DFT results

Formula & Space group & measured & Method & Result \\
\hline
hexagonal thallium & P63/mmc & density 11.8 g/cm³ (hexagonal, single crystal, 300 K), cohesive energy 1.86 eV per atom (298 K) & r2SCAN+rVV10 & density 11.69 g/cm³; cohesive energy 2.35 eV/atom; states at Fermi level 0.393 per eV per atom \\
ilmenite-type MnMgO3 & - & - & r2SCAN & density 4.39 g/cm³; energy above competing phases -6 meV/atom; cohesive energy 5.15 eV/atom \\